DFT results

Compound & Space group & Method & Bulk modulus K [GPa] \\
\hline
orthorhombic SrCuScTe$_3$ & Cmcm, no. 63 & r²SCAN+rVV10 & 47 \\
Nd3Ni4Si4 & Immm & r2SCAN & 112 \\